{"compound": "amorphous oxide with a metal composition of In:Ga:Zn = 1:1:2", "system": "O atom (bonded to 1 In and 3 Zn; 2.72 Å from the defect) at an O vacancy holding one H (charge -1; as H on metal; the missing O was bonded to 1 In and 3 Zn; nearest metals Zn at 1.7 Å, In at 1.8 Å, Zn at 2.2 Å, Zn at 2.5 Å and Zn at 3.5 Å)", "method": "DFT-r2SCAN", "remark": "not checked against measurements; a learned potential made the glass; it may ionize in a larger cell; metals trap two of the electrons, and in HSE06 such forms are almost never as stable as charge +1; without the cell's charged background, about 0.2 eV higher per unit of positive charge; with the core hole its sign may differ", "initial-state oxygen 1s core-electron binding energy minus its mean value in the film without defects [eV]": -0.07, "O 1s binding energy shift without final-state effects, relative to the same atom in the absence of the defect [eV]": -0.12}
{"compound": "amorphous oxide with a metal composition of In:Ga:Zn = 10:1:1", "system": "O atom (bonded to 2 In and 1 Zn; 3.77 Å from the defect) at an O vacancy holding two H (charge +2; as one H on metal and a hydroxyl; the missing O was bonded to 2 In and 1 Ga; nearest metals Ga at 1.8 Å, In at 2.0 Å, In at 2.3 Å, In at 3.2 Å and In at 3.5 Å)", "method": "DFT-r2SCAN", "remark": "not checked against measurements; a learned potential made the glass; without the cell's charged background, about 0.2 eV higher per unit of positive charge; with the core hole its sign may differ", "initial-state oxygen 1s core-electron binding energy minus its mean value in the film without defects [eV]": -0.53, "O 1s binding energy shift without final-state effects, relative to the same atom in the absence of the defect [eV]": 0.13}
{"compound": "amorphous oxide with a metal composition of In:Ga:Zn = 1:3:6", "system": "O atom (bonded to 1 Ga and 3 Zn; 2.52 Å from the defect) at an O vacancy with one H 4.2 Å away (charge -1; as H on metal; the missing O was bonded to 1 Ga and 3 Zn; the metals nearest to the vacant site are Zn at 1.4 Å, Zn at 1.4 Å, Zn at 1.6 Å, Zn at 3.4 Å and Zn at 3.4 Å)", "method": "DFT-r2SCAN", "remark": "not checked against measurements; a learned potential made the glass; metals trap two of the electrons, and in HSE06 such forms are almost never as stable as charge +1; without the cell's charged background, about 0.2 eV higher per unit of positive charge; with the core hole its sign may differ", "initial-state oxygen 1s core-electron binding energy minus its mean value in the film without defects [eV]": 0.13, "O 1s binding energy shift without final-state effects, relative to the same atom in the absence of the defect [eV]": 0.10}
{"compound": "amorphous oxide with a metal composition of In:Ga:Zn = 2:3:1", "system": "O atom (bonded to 1 In, 2 Ga and 1 Zn; to 2 In and 2 Zn without the defect; 2.87 Å from the defect) at interstitial H (charge -1; as H on metal; nearest metals Zn at 1.7 Å, Zn at 2.0 Å, In at 2.4 Å, In at 2.8 Å and Ga at 3.6 Å)", "method": "DFT-r2SCAN", "remark": "not checked against measurements; a learned potential made the glass; usually not the lowest form at this charge; includes a lasting rearrangement of the glass; without the cell's charged background, about 0.2 eV higher per unit of positive charge; with the core hole its sign may differ", "initial-state oxygen 1s core-electron binding energy minus its mean value in the film without defects [eV]": 0.06, "O 1s binding energy shift without final-state effects, relative to the same atom in the absence of the defect [eV]": 0.47}
{"compound": "amorphous InGaZnO4", "system": "O atom (bonded to 1 In and 2 Ga; 2.90 Å from the defect) at an O vacancy holding two H (charge 0; as one H on metal and a hydroxyl; the missing O was bonded to 3 In; nearest metals In at 2.0 Å, In at 2.2 Å, In at 2.3 Å, Zn at 3.0 Å and In at 3.2 Å)", "method": "DFT-r2SCAN", "remark": "not checked against measurements; a learned potential made the glass; includes a lasting rearrangement of the glass; with the core hole its sign may differ", "initial-state oxygen 1s core-electron binding energy minus its mean value in the film without defects [eV]": 0.54, "O 1s binding energy shift without final-state effects, relative to the same atom in the absence of the defect [eV]": 0.04}
{"compound": "non-crystalline In-Ga oxide of metal composition In:Ga = 3:1", "system": "O atom (bonded to 4 In; 3.75 Å from the defect) at interstitial H (charge +1; as a hydroxyl; nearest metals In at 2.4 Å, In at 2.6 Å, Ga at 2.8 Å, In at 2.8 Å and In at 3.0 Å)", "method": "DFT-r2SCAN", "remark": "not checked against measurements; a learned potential made the glass; includes a lasting rearrangement of the glass; without the cell's charged background, about 0.2 eV higher per unit of positive charge; with the core hole its sign may differ", "initial-state oxygen 1s core-electron binding energy minus its mean value in the film without defects [eV]": 0.10, "O 1s binding energy shift without final-state effects, relative to the same atom in the absence of the defect [eV]": -0.06}
{"compound": "amorphous oxide with a metal composition of In:Ga:Zn = 1:3:2", "system": "O atom (bonded to 1 In, 1 Ga and 1 Zn; to 1 In, 1 Ga and 2 Zn without the defect; 2.70 Å from the defect) at interstitial H (charge +1; as a hydroxyl; nearest metals Ga at 2.3 Å, Zn at 2.4 Å, Zn at 2.4 Å, Ga at 2.7 Å and Zn at 2.7 Å)", "method": "DFT-r2SCAN", "remark": "not checked against measurements; a learned potential made the glass; without the cell's charged background, about 0.2 eV higher per unit of positive charge; with the core hole its sign may differ", "initial-state oxygen 1s core-electron binding energy minus its mean value in the film without defects [eV]": -0.18, "O 1s binding energy shift without final-state effects, relative to the same atom in the absence of the defect [eV]": -0.43}
{"compound": "non-crystalline In-Ga oxide of metal composition In:Ga = 2:1", "system": "O atom (bonded to 1 In and 2 Ga; 3.86 Å from the defect) at an O vacancy holding two H (charge +2; as one H on metal and a hydroxyl; the missing O was bonded to 1 In and 2 Ga; nearest metals Ga at 1.8 Å, Ga at 2.0 Å, In at 2.6 Å, In at 3.3 Å and In at 3.3 Å)", "method": "DFT-r2SCAN", "remark": "not checked against measurements; a learned potential made the glass; includes a lasting rearrangement of the glass; without the cell's charged background, about 0.2 eV higher per unit of positive charge; with the core hole its sign may differ", "initial-state oxygen 1s core-electron binding energy minus its mean value in the film without defects [eV]": -0.02, "O 1s binding energy shift without final-state effects, relative to the same atom in the absence of the defect [eV]": -0.02}
{"compound": "non-crystalline Ga-Zn oxide of metal composition Ga:Zn = 5:1", "system": "O atom (of a hydroxyl; neighbours Ga at 1.92 Å (which has 5 O), Ga at 1.95 Å (4 O); H at 0.989 Å; 0.99 Å from the defect) at interstitial H (charge +1; as a hydroxyl; nearest metals Ga at 2.4 Å, Ga at 2.4 Å, Ga at 2.4 Å, Ga at 2.5 Å and Ga at 2.9 Å)", "method": "DFT-r2SCAN", "remark": "not checked against measurements; a learned potential made the glass; without the cell's charged background, about 0.2 eV higher per unit of positive charge; with the core hole its sign may differ", "initial-state oxygen 1s core-electron binding energy minus its mean value in the film without defects [eV]": 1.12, "O 1s binding energy shift without final-state effects, relative to the same atom in the absence of the defect [eV]": 1.37}
{"compound": "non-crystalline In-Ga oxide of metal composition In:Ga = 1:2", "system": "O atom (bonded to 1 In and 2 Ga; 3.76 Å from the defect) at an O vacancy holding two H (charge +2; as one H on metal and a hydroxyl; the missing O was bonded to 2 In and 1 Ga; nearest metals Ga at 1.9 Å, In at 2.7 Å, Ga at 3.0 Å, Ga at 3.2 Å and In at 3.4 Å)", "method": "DFT-r2SCAN", "remark": "not checked against measurements; a learned potential made the glass; without the cell's charged background, about 0.2 eV higher per unit of positive charge; with the core hole its sign may differ", "initial-state oxygen 1s core-electron binding energy minus its mean value in the film without defects [eV]": 0.49, "O 1s binding energy shift without final-state effects, relative to the same atom in the absence of the defect [eV]": 0.37}
{"compound": "non-crystalline Ga-Zn oxide of metal composition Ga:Zn = 1:2", "system": "O atom (bonded to 1 Ga and 2 Zn; 3.36 Å from the defect) at an O vacancy holding one H (charge -1; as H on metal; the missing O was bonded to 2 Ga and 1 Zn; nearest metals Zn at 1.8 Å, Ga at 1.9 Å, Ga at 2.1 Å, Zn at 2.7 Å and Ga at 3.4 Å)", "method": "DFT-r2SCAN", "remark": "not checked against measurements; a learned potential made the glass; metals trap two of the electrons, and in HSE06 such forms are almost never as stable as charge +1; without the cell's charged background, about 0.2 eV higher per unit of positive charge; with the core hole its sign may differ", "initial-state oxygen 1s core-electron binding energy minus its mean value in the film without defects [eV]": 0.20, "O 1s binding energy shift without final-state effects, relative to the same atom in the absence of the defect [eV]": 0.11}
{"compound": "amorphous oxide with a metal composition of In:Ga:Zn = 5:1:6", "system": "O atom (bonded to 2 In and 2 Zn; 3.37 Å from the defect) at an O vacancy (charge +2; the missing O was bonded to 1 In and 2 Zn; nearest metals In at 2.2 Å, Zn at 2.7 Å, Zn at 2.8 Å, Zn at 2.8 Å and Zn at 3.0 Å)", "method": "DFT-r2SCAN", "remark": "not checked against measurements; a learned potential made the glass; includes a lasting rearrangement of the glass; without the cell's charged background, about 0.2 eV higher per unit of positive charge; with the core hole its sign may differ", "initial-state oxygen 1s core-electron binding energy minus its mean value in the film without defects [eV]": 0.23, "O 1s binding energy shift without final-state effects, relative to the same atom in the absence of the defect [eV]": -0.11}
{"compound": "amorphous oxide with a metal composition of In:Ga:Zn = 1:1:4", "system": "O atom (neighbours Ga at 1.93 Å (which has 5 O), Zn at 2.02 Å (5 O), Ga at 2.05 Å (5 O), In at 2.20 Å (5 O); 2.44 Å from the defect) at interstitial H (charge -1; as H on metal; nearest metals Zn at 1.8 Å, Ga at 1.8 Å, Zn at 2.2 Å, Zn at 2.5 Å and Zn at 2.7 Å)", "method": "DFT-r2SCAN", "remark": "not checked against measurements; a learned potential made the glass; usually not the lowest form at this charge; without the cell's charged background, about 0.2 eV higher per unit of positive charge; with the core hole its sign may differ", "initial-state oxygen 1s core-electron binding energy minus its mean value in the film without defects [eV]": -0.40, "O 1s binding energy shift without final-state effects, relative to the same atom in the absence of the defect [eV]": -0.27}
{"compound": "amorphous In-Zn oxide (In:Zn = 1:5)", "system": "O atom (bonded to 1 In and 3 Zn; 3.42 Å from the defect) at interstitial H (charge -1; as a hydroxyl; nearest metals Zn at 2.4 Å, Zn at 2.4 Å, In at 2.6 Å, Zn at 2.7 Å and In at 2.9 Å)", "method": "DFT-r2SCAN", "remark": "not checked against measurements; a learned potential made the glass; it may ionize in a larger cell; metals trap two of the electrons, and in HSE06 such forms are almost never as stable as charge +1; without the cell's charged background, about 0.2 eV higher per unit of positive charge; with the core hole its sign may differ", "initial-state oxygen 1s core-electron binding energy minus its mean value in the film without defects [eV]": -0.34, "O 1s binding energy shift without final-state effects, relative to the same atom in the absence of the defect [eV]": -0.07}
{"compound": "non-crystalline In-Zn oxide of metal composition In:Zn = 1:3", "system": "O atom (bonded to 1 In and 3 Zn; 2.60 Å from the defect) at an O vacancy holding one H (charge -1; as H on metal; the missing O was bonded to 1 In and 3 Zn; nearest metals In at 1.5 Å, Zn at 1.8 Å, Zn at 1.9 Å, Zn at 2.2 Å and In at 3.3 Å)", "method": "DFT-r2SCAN", "remark": "not checked against measurements; a learned potential made the glass; it may ionize in a larger cell; metals trap two of the electrons, and in HSE06 such forms are almost never as stable as charge +1; without the cell's charged background, about 0.2 eV higher per unit of positive charge; with the core hole its sign may differ", "initial-state oxygen 1s core-electron binding energy minus its mean value in the film without defects [eV]": 0.12, "O 1s binding energy shift without final-state effects, relative to the same atom in the absence of the defect [eV]": -0.18}
{"compound": "amorphous In-Ga-Zn oxide (In:Ga:Zn = 1:4:1)", "system": "O atom (bonded to 1 In and 2 Ga; 3.85 Å from the defect) at an O vacancy with one H 2.0 Å away (charge -1; as H on metal; the missing O was bonded to 1 In and 2 Ga; the metals nearest to the vacant site are Ga at 1.5 Å, In at 1.6 Å, Ga at 2.3 Å, Ga at 3.3 Å and Zn at 3.6 Å)", "method": "DFT-r2SCAN", "remark": "not checked against measurements; a learned potential made the glass; metals trap two of the electrons, and in HSE06 such forms are almost never as stable as charge +1; without the cell's charged background, about 0.2 eV higher per unit of positive charge; with the core hole its sign may differ", "initial-state oxygen 1s core-electron binding energy minus its mean value in the film without defects [eV]": 0.24, "O 1s binding energy shift without final-state effects, relative to the same atom in the absence of the defect [eV]": 0.08}
{"compound": "non-crystalline In-Ga oxide of metal composition In:Ga = 1:5", "system": "O atom (bonded to 3 Ga; 2.68 Å from the defect) (the lower in shift of 2 such) at an O vacancy holding two H (charge 0; as two H on metals; the missing O was bonded to 3 Ga; nearest metals Ga at 1.9 Å, Ga at 2.0 Å, Ga at 2.1 Å, Ga at 3.7 Å and Ga at 3.9 Å)", "method": "DFT-r2SCAN", "remark": "not checked against measurements; a learned potential made the glass; with the core hole its sign may differ", "initial-state oxygen 1s core-electron binding energy minus its mean value in the film without defects [eV]": -0.04, "O 1s binding energy shift without final-state effects, relative to the same atom in the absence of the defect [eV]": 0.09}
{"compound": "amorphous oxide with a metal composition of In:Ga:Zn = 1:2:1", "system": "O atom (bonded to 2 In and 1 Ga; 3.50 Å from the defect) at interstitial H (charge +1; as a hydroxyl; nearest metals Ga at 2.5 Å, Ga at 2.5 Å, Zn at 2.9 Å, In at 3.0 Å and In at 4.0 Å)", "method": "DFT-r2SCAN", "remark": "not checked against measurements; a learned potential made the glass; includes a lasting rearrangement of the glass; without the cell's charged background, about 0.2 eV higher per unit of positive charge; with the core hole its sign may differ", "initial-state oxygen 1s core-electron binding energy minus its mean value in the film without defects [eV]": -0.02, "O 1s binding energy shift without final-state effects, relative to the same atom in the absence of the defect [eV]": -0.01}
{"compound": "non-crystalline In-Zn oxide of metal composition In:Zn = 5:1", "system": "O atom (bonded to 4 In; 1.98 Å from the defect) at an O vacancy holding one H (charge -1; as H on metal; the missing O was bonded to 3 In; nearest metals In at 1.7 Å, In at 2.0 Å, In at 2.3 Å, In at 2.9 Å and Zn at 3.4 Å)", "method": "DFT-r2SCAN", "remark": "not checked against measurements; a learned potential made the glass; the structure isn't a minimum in HSE06; it may ionize in a larger cell; metals trap two of the electrons, and in HSE06 such forms are almost never as stable as charge +1; without the cell's charged background, about 0.2 eV higher per unit of positive charge; with the core hole its sign may differ", "initial-state oxygen 1s core-electron binding energy minus its mean value in the film without defects [eV]": -0.07, "O 1s binding energy shift without final-state effects, relative to the same atom in the absence of the defect [eV]": -0.13}
{"compound": "non-crystalline In-Zn oxide of metal composition In:Zn = 1:2", "system": "O atom (bonded to 1 In and 3 Zn; 3.66 Å from the defect) at an O vacancy (charge +2; the missing O was bonded to 2 In and 2 Zn; nearest metals In at 2.4 Å, Zn at 2.5 Å, Zn at 2.7 Å, In at 2.8 Å and Zn at 2.9 Å)", "method": "DFT-r2SCAN", "remark": "not checked against measurements; a learned potential made the glass; includes a lasting rearrangement of the glass; without the cell's charged background, about 0.2 eV higher per unit of positive charge; with the core hole its sign may differ", "initial-state oxygen 1s core-electron binding energy minus its mean value in the film without defects [eV]": -0.01, "O 1s binding energy shift without final-state effects, relative to the same atom in the absence of the defect [eV]": -0.19}
{"compound": "amorphous Ga2O3", "system": "O atom (bonded to 3 Ga; 3.74 Å from the defect) at an O vacancy with one H 3.0 Å away (charge -1; as H on metal; the missing O was bonded to 3 Ga; the metals nearest to the vacant site are Ga at 1.5 Å, Ga at 1.8 Å, Ga at 2.3 Å, Ga at 3.2 Å and Ga at 3.5 Å)", "method": "DFT-r2SCAN", "remark": "not checked against measurements; a learned potential made the glass; metals trap two of the electrons; without the cell's charged background, about 0.2 eV higher per unit of positive charge; with the core hole its sign may differ", "initial-state oxygen 1s core-electron binding energy minus its mean value in the film without defects [eV]": 0.32, "O 1s binding energy shift without final-state effects, relative to the same atom in the absence of the defect [eV]": -0.16}
{"compound": "non-crystalline Ga-Zn oxide of metal composition Ga:Zn = 2:1", "system": "O atom (bonded to 1 Ga and 3 Zn; 2.94 Å from the defect) at interstitial H (charge -1; as H on metal; nearest metals Ga at 1.6 Å, Ga at 2.7 Å, Zn at 3.0 Å, Zn at 3.0 Å and Ga at 3.1 Å)", "method": "DFT-r2SCAN", "remark": "not checked against measurements; a learned potential made the glass; usually not the lowest form at this charge; without the cell's charged background, about 0.2 eV higher per unit of positive charge; with the core hole its sign may differ", "initial-state oxygen 1s core-electron binding energy minus its mean value in the film without defects [eV]": 0.45, "O 1s binding energy shift without final-state effects, relative to the same atom in the absence of the defect [eV]": -0.03}
{"compound": "amorphous In-Ga-Zn oxide (In:Ga:Zn = 2:1:3)", "system": "O atom (bonded to 1 In and 3 Zn; 2.31 Å from the defect) at an O vacancy holding two H (charge +2; as one H on metal and a hydroxyl; the missing O was bonded to 3 In and 1 Zn; nearest metals In at 2.0 Å, Zn at 2.3 Å, In at 2.4 Å, In at 2.8 Å and Zn at 2.8 Å)", "method": "DFT-r2SCAN", "remark": "not checked against measurements; a learned potential made the glass; without the cell's charged background, about 0.2 eV higher per unit of positive charge; with the core hole its sign may differ", "initial-state oxygen 1s core-electron binding energy minus its mean value in the film without defects [eV]": -0.18, "O 1s binding energy shift without final-state effects, relative to the same atom in the absence of the defect [eV]": 0.57}
{"compound": "amorphous oxide with a metal composition of In:Ga:Zn = 4:1:1", "system": "O atom (bonded to 3 In and 1 Ga; 3.37 Å from the defect) at an O vacancy holding one H (charge +1; as H on metal; the missing O was bonded to 4 In; nearest metals In at 2.1 Å, In at 2.3 Å, In at 2.5 Å, In at 2.6 Å and Ga at 3.3 Å)", "method": "DFT-r2SCAN", "remark": "not checked against measurements; a learned potential made the glass; without the cell's charged background, about 0.2 eV higher per unit of positive charge; with the core hole its sign may differ", "initial-state oxygen 1s core-electron binding energy minus its mean value in the film without defects [eV]": 0.55, "O 1s binding energy shift without final-state effects, relative to the same atom in the absence of the defect [eV]": 0.05}
{"compound": "non-crystalline In-Zn oxide of metal composition In:Zn = 1:1", "system": "O atom (bonded to 4 In; 3.01 Å from the defect) at an O vacancy with one H 4.6 Å away (charge -1; as H on metal; the missing O was bonded to 3 In and 1 Zn; the metals nearest to the vacant site are In at 1.7 Å, In at 2.3 Å, In at 2.5 Å, In at 2.5 Å and Zn at 3.5 Å)", "method": "DFT-r2SCAN", "remark": "not checked against measurements; a learned potential made the glass; it may ionize in a larger cell; metals trap two of the electrons, and in HSE06 such forms are almost never as stable as charge +1; without the cell's charged background, about 0.2 eV higher per unit of positive charge; with the core hole its sign may differ", "initial-state oxygen 1s core-electron binding energy minus its mean value in the film without defects [eV]": 0.29, "O 1s binding energy shift without final-state effects, relative to the same atom in the absence of the defect [eV]": -0.05}
{"compound": "amorphous In-Zn oxide (In:Zn = 2:1)", "system": "O atom (bonded to 4 In; 3.84 Å from the defect) at interstitial H (charge -1; as a hydroxyl; nearest metals In at 2.4 Å, In at 2.7 Å, In at 2.7 Å, In at 3.3 Å and In at 3.4 Å)", "method": "DFT-r2SCAN", "remark": "not checked against measurements; a learned potential made the glass; it may ionize in a larger cell; metals trap two of the electrons, and in HSE06 such forms are almost never as stable as charge +1; without the cell's charged background, about 0.2 eV higher per unit of positive charge; with the core hole its sign may differ", "initial-state oxygen 1s core-electron binding energy minus its mean value in the film without defects [eV]": 0.32, "O 1s binding energy shift without final-state effects, relative to the same atom in the absence of the defect [eV]": 0.02}
{"compound": "non-crystalline Ga-Zn oxide of metal composition Ga:Zn = 1:5", "system": "O atom (bonded to 4 Zn; 3.48 Å from the defect) at interstitial H (charge -1; as a hydroxyl; nearest metals Zn at 2.5 Å, Zn at 2.5 Å, Zn at 2.6 Å, Zn at 2.6 Å and Zn at 2.9 Å)", "method": "DFT-r2SCAN", "remark": "not checked against measurements; a learned potential made the glass; it may ionize in a larger cell; metals trap two of the electrons, and in HSE06 such forms are almost never as stable as charge +1; includes a lasting rearrangement of the glass; without the cell's charged background, about 0.2 eV higher per unit of positive charge; with the core hole its sign may differ", "initial-state oxygen 1s core-electron binding energy minus its mean value in the film without defects [eV]": 0.19, "O 1s binding energy shift without final-state effects, relative to the same atom in the absence of the defect [eV]": -0.38}
{"compound": "amorphous oxide with a metal composition of In:Ga:Zn = 3:2:1", "system": "O atom (bonded to 2 In and 2 Zn; 3.32 Å from the defect) at interstitial H (charge -1; as H on metal; nearest metals In at 1.8 Å, In at 1.9 Å, Zn at 3.0 Å, In at 3.2 Å and Ga at 3.2 Å)", "method": "DFT-r2SCAN", "remark": "not checked against measurements; a learned potential made the glass; usually not the lowest form at this charge; includes a lasting rearrangement of the glass; without the cell's charged background, about 0.2 eV higher per unit of positive charge; with the core hole its sign may differ", "initial-state oxygen 1s core-electron binding energy minus its mean value in the film without defects [eV]": -0.17, "O 1s binding energy shift without final-state effects, relative to the same atom in the absence of the defect [eV]": -0.04}